First-principles data

## amorphous HfO2 with 6.7 F atoms/nm², surface Hf atom (bonded to 3 O and 3 F, and to F of the adsorbate; 2.7 Å below the adsorbate-free surface's top heavy atom) beside intact adsorbed HF, coverage 0.84 per nm²
r2SCAN on r2SCAN+rVV10 geometries results
remark: one small patch, and a learned potential made the glass; the surface is metastable, as it has a lower form; at best metastable, as a reacted form is lower; a bond of the surface opens
Bader charge of Hf (ground state): 2.71 e
Bader charge of Hf (with the core hole, counting its charge): 2.89 e

## α-aluminium oxide in R-3c, #167, Hf-Si pair (Hf_{Al}–Si_{Al}), charge 0, atom: Hf with 6 O at 2.02 to 2.17 Å and 1 Si at 2.52 Å, part of the defect
DFT (r2SCAN) results
Bader charge of Hf (ground state): 2.39 e